{"formula": "bare p(2x2) Ge(100) slab with buckled Ge–Ge dimers", "case": "band of the umbrella of CH3 bonded to N (mixed with the antisymmetric deformation of CH3 bonded to N; 8 modes per cell) at the reacting site after the step Hf(NMe2)4 → Hf(NMe2)3* + NMe2*, A_cell = 1.3 nm²", "xc": "r2SCAN+rVV10", "remark": "the product may have lower forms", "ω_harm (lowest mode of the band) [cm^-1]": 1405, "position of the band's highest-lying mode in the harmonic approximation [cm^-1]": 1451}
{"formula": "bare ruthenium (0001) substrate", "case": "band of the scissor of CH2 bonded to C and two Ru (2 modes per cell) at the reacting site after the step Et* → CH2=CH2* + H* (earlier: Et is adsorbed alone), A_cell = 1.0 nm²", "xc": "r2SCAN+rVV10", "remark": "such values missed their lab check in r2SCAN+rVV10; the product may have lower forms", "ω_harm (lowest mode of the band) [cm^-1]": 1417, "position of the band's highest-lying mode in the harmonic approximation [cm^-1]": 1434}